Crystal & Symmetry & Functional & DOS at E$_F$ [per eV per atom] \\
\hline
HfFeB$_2$ & Pnma & DFT-r2SCAN & 0.30 \\
Hf$_3$Co$_2$Ni & Cmmm & DFT-r2SCAN & 0.61 \\
LaPd6Te2 & I4mm & DFT-r2SCAN & 0.40 \\
Fe5NiRh2 & I4/mmm & DFT-r2SCAN & 0.66 \\